Simulation summary

Q: What does ωB97M(2)//PBE0-D3(BJ) give for the gas-phase reaction SiCl(OH)3 → Si(OH)3 + Cl?
A: The bond dissociation enthalpy at 298 K is 495.7 kJ/mol.

Q: What does r²SCAN with HSE06 band edges give for a substitutional titanium impurity at the lanthanum site in A-type La2O3 (with the pure elements as reservoirs) (remark: not checked against measurements)?
A: The formation energy with Fermi level in mid gap is 0.72 eV and the most stable charge with Fermi level in mid gap is 1 e.

Q: What does ωB97M-V//ωB97X-D3(BJ) give for gaseous MnO(OH)2⁺ (cation of: dihydroxooxomanganese) (remark: a ground state's spin is unsure; spin-contaminated)?
A: The ground-state spin multiplicity is 3.

Task: estimate the rev-vdW-DF2 result for an ordered monolayer of the carboxylic acid C5H10O2 (R-COOH → RCOO* + ½ H2, R = butyl) on bare Cu(111) substrate (remark: this kind of calculation missed its lab check).
Answer: packing density with the lowest energy per molecule (out of 3.64, 4.55 and 5.21) 4.55 molecules/nm²

Task: estimate the r²SCAN on r²SCAN+rVV10 geometries result for the reaction Si-Si + HF → Si-F + H-Si of one molecule with one Si-Si bond in amorphous SiC:H with a hydrogen content of 42 at.% (simulation cell Si40C44H60) (lowest found in a search over such bonds) (remark: the same calculation in r2SCAN+rVV10 missed its lab check on reaction energies; the glass is a bond-switching model).
Answer: reaction energy (from the free gas and the empty glass, negative if favourable) -2.04 eV

Q: What does HSE06 + one-dimensional multiphonon theory give for an interstitial carbon atom in monoclinic HfO2 (space group #14) (net spin 0 μB at charge +4 and 1 μB at charge +3, in a metastable form at charge +4) (remark: one charge is never the lowest (negative U); the host also self-traps holes; the repulsion is overstated; such values missed their lab check badly, and real capture can be far faster)?
A: The direct multiphonon capture cross-section at 300 K (hole capture at charge +3) is 1.1e-21 cm², the direct multiphonon capture cross-section at 150 K (hole capture at charge +3) is 7.4e-24 cm², the direct multiphonon capture cross-section at 450 K (hole capture at charge +3) is 1.1e-20 cm², the direct multiphonon capture coefficient at 300 K (hole capture at charge +3) is 7e-15 cm³/s and the activation energy of the capture cross-section near 300 K (hole capture at charge +3) is 0.16 eV.

Q: What does ωB97M-V//r²SCAN+rVV10 give for the reaction O-H* + Sn(OMe)4 → O-Sn(OMe)3* + MeOH (first ligand exchange) on hydroxylated wurtzite ZnO(0001), OH_br density = 5.6 nm⁻² (br = bridging) (1.08 nm² cell) (remark: r2SCAN+rVV10 missed its lab check on barriers; the polar slab has an unscreened field)?
A: The transition-state energy (relative to the separated reactants) is -2.46 eV and the reverse barrier (from the adsorbed products) is 0.13 eV.

Q: What does PBEsol on r²SCAN geometries give for glide on (111) with slip vector 1/2[1-10] in BAs (space group #216) (in the glide set) (remark: not checked against measurements)?
A: The unstable stacking fault energy (also relaxed sideways) is 2378 mJ/m².

Task: estimate the RPBE on rescaled r²SCAN geometries result for the substitutional-interstitial Ti-O pair (Ti on the Al site) in CuAl2 (space group #140) (θ phase structure, 96-site supercell, 2.05 Å apart, sharing no host neighbours, O beside 3 Al) (remark: not checked against measurements; the interaction reaches far, so further shells and periodic images may matter; may not be converged with the k-mesh).
Answer: binding energy (positive if they attract) 0.032 eV

Q: What does GGA-PBEsol give for Ti-site-substituted SrTiO3 in the perovskite structure (1 Hf per 4 f.u.) ((001) film at -3% biaxial strain, space group P4) (remark: not checked against measurements; for one orientation of the dopants)?
A: The lowest zone-center optical phonon (20-atom cell, no LO-TO splitting) is 92 cm-1 and the highest zone-center optical phonon (20-atom cell, no LO-TO splitting) is 854 cm-1.

Task: estimate the BEEF-vdW on rev-vdW-DF2 geometries result for an ordered monolayer of the alcohol C18H38O (R-OH → RO* + H*, R = octadecyl, H* on a surface anion) on bare α-Al2O3(0001) (3.41 molecules per nm², 2 per cell) (remark: this kind of calculation missed its lab check; such changes were mostly too negative).
Answer: change in work function on coating (the step in the vacuum level, with no band bending) 0.34 eV

Task: estimate the optB88-vdW//rev-vdW-DF2 result for SiHCl3* dissociation to SiCl3* + H* on the CoSi2(110) surface exposing both Co and Si (remark: the same calculation in rev-vdW-DF2 missed its lab check; it probably has a faster way to split; no saddle was found on the path; the top lies below the separated reactants or products).
Answer: energy of the proposed path's top above the adsorbed reactant -0.05 eV and energy of the proposed path's top relative to the gas-phase reactant -0.58 eV

Task: estimate the transition-state theory on r²SCAN+rVV10 result for the reaction Mo(MeCp)(CO)2(NO) → O* + C8H7MoNO2* (Mo(MeCp)(CO)2(NO) = dicarbonyl(methylcyclopentadienyl)(nitrosyl)molybdenum) at a full inhibitor layer of butanethiol (bound by BuSH → C4H9S* + ½ H2; 5.6 per nm²), less one molecule per cell, on clean TiN (100) facet (1.78 nm² cell, gas at 10 Pa) (remark: not checked against measurements; an unconfirmed saddle; the reference layer relaxed to a lower form; with estimated vibrations).
Answer: Arrhenius activation energy of the reaction from the adsorbed state (250 °C) 1.78 eV, log10 of the prefactor of the reaction from the adsorbed state in s⁻¹ (250 °C) 10.5, log10 of the rate constant of the reaction from the adsorbed state in s⁻¹ (250 °C) -6.7, log10 of the reverse rate constant in s⁻¹ (250 °C) -0.2 and log10 of the forward rate per site in s⁻¹, ignoring the reverse reaction (250 °C) -15.9

Q: What does r²SCAN give for SnO2:As (P42/mnm, 4.17% of the Sn sublattice, [As] = 1.1×10²¹ cm⁻³) (periodic array of neutral dopants, at the undoped r2SCAN lattice, no spin-orbit coupling) (remark: the same calculation in HSE06 missed its lab check)?
A: The rise of the absorption edge (undoped host with as many electrons in rigid bands) is 1.486 eV, the optical effective mass (undoped host with as many electrons in rigid bands) is 0.405 m_e and the unscreened plasma energy (undoped host with as many electrons in rigid bands) is 1.98 eV.

Task: estimate the HSE06 + Boltzmann transport with a constant relaxation time result for LiCu2Sn (space group #194) (r2SCAN structure) (remark: the same calculation in r2SCAN missed its lab check on Hall coefficients for a constant mean free path).
Answer: ordinary weak-field Hall coefficient at 295 K (negative if electron-like) (field along a) 1.94 ×10⁻¹⁰ m³/C, ordinary weak-field Hall coefficient at 295 K (negative if electron-like) (field along c) 3.63 ×10⁻¹⁰ m³/C and ordinary weak-field Hall coefficient at 295 K (negative if electron-like) (averaged over directions) 2.51 ×10⁻¹⁰ m³/C

Task: estimate the PBEsol at r²SCAN's lattice result for the fluorine–hydrogen complex (F_O–H_i) in low quartz (SiO2) (charge 0, C1 symmetry, local vibrational mode: the 3rd highest of 4, mainly a stretch of Si-F, in a phonon gap) (remark: its lab check passed, but had no case like this).
Answer: harmonic wavenumber 912 cm-1

Task: estimate the HSE06 result for a near-interface Si dangling bond (Ge, O and Si back bonds) with extra F in HfO2/SiO2/Si0.5Ge0.5(001) (Si0.5Ge0.5 strained to Si) (0.4 Å into the Si0.5Ge0.5 from interface 4, the lower (001) face of Si0.5Ge0.5 against SiO2) (remark: one site in one model).
Answer: net spin moment (charge state 0) 0.00 μB, length of the F atom's shortest bond, to Si (charge state 0) 1.597 Å and intrinsic atomic orbital (IAO) charge of the F atom (charge state 0) -0.54 e

Task: estimate the r²SCAN+rVV10//rev-vdW-DF2 result for MoBr4 (g) + 2 CH3CH(CH3)OH (g) = Mo (s) + 2 CH3C(CH3)O (g) + 4 HBr (g) (remark: this method missed its lab check, putting depositions too far uphill).
Answer: electronic reaction energy 2.94 eV, reaction free energy with each gas at 1 bar (200 °C) 0.41 eV, reaction free energy with each gas at 1 bar (300 °C) -0.01 eV and reaction free energy with each gas at 1 bar (400 °C) -0.43 eV

Q: What does LAK give for F_i in an Ru(0001)/a-HfO2/Ru(0001) stack (2.7 Å inside the electrode from interface 1, 10.5×10¹³ per cm²) (remark: one site in one model; far spins add noise; not checked against measurements)?
A: The formation energy at the electrode's Fermi level (against F2 molecules) is 2.55 eV.

Task: estimate the harmonic transition-state theory on r²SCAN+rVV10//rev-vdW-DF2 result for Al(CH3)3Cl_ads + Rh(CO)2_ads → Al(CH3)2Cl_ads + Rh(CH3)(CO)2_ads over Rh(111) (remark: the same calculation in rev-vdW-DF2 missed its lab check on barriers; the barrier may be too low, as DFT didn't follow the whole path; only an estimate, as no saddle converged; the slab's lower magnetic state isn't used).
Answer: log10 of the backward rate constant in s⁻¹ (300 °C, per site at unit coverages) -0.9

Q: What does ωB97M-V/C-PCM//B3LYP-D4 give for Si(SiH3)F2-SiH3 + H2O (aqueous Si–Si cleavage assisted by H2NCH2CH2NH2, Si cluster model) (3 further explicit waters, etchant at 1 mol/L, associative path) (remark: this method missed its lab check; the change with temperature is unreliable)?
A: The log10 of the Eyring rate per bond in s⁻¹ (80 °C, 1 mol/L of etchant) is 6.4.

Task: estimate the HSE06 on r²SCAN+rVV10 geometries result for a 5-layer stack of H-MoTe2 in AbA BcB CaC AbA BcB stacking (sites lettered from the bottom, anions in capitals) (remark: not checked against measurements).
Answer: mean electrostatic potential at layer 2's atoms minus layer 1's (from the bottom) -43.7 mV, mean electrostatic potential at layer 3's atoms minus layer 2's (from the bottom) -53.5 mV, mean electrostatic potential at layer 4's atoms minus layer 3's (from the bottom) -53.7 mV and mean electrostatic potential at layer 5's atoms minus layer 4's (from the bottom) -59.7 mV

Task: estimate the r²SCAN+rVV10 result for the etch step HBr(g) → Br (on 1 Ga) + H (on 1 N) (HBr splitting its H-Br bond, starting over Ga and N) on bare GaN(10-10) (0.99 nm² cell) (remark: charges from the smooth valence density).
Answer: total Bader charge of the atoms that came from the gas (with the products adsorbed) -0.12 e

Q: What does r²SCAN give for zinc-blende SiC (3C, F-43m) with 3.12% Te substitution on the Si sublattice (1.5×10²¹ dopants/cm³) (periodic array of neutral dopants, at the undoped r2SCAN lattice, site symmetry -43m, no spin-orbit coupling) (remark: the same calculation in HSE06 missed its lab check; another form is close in energy, and other methods may prefer it)?
A: The Fermi level above the valence band edge is 2.521 eV, the optical effective mass of the electrons is 0.431 m_e and the unscreened plasma energy is 3.11 eV.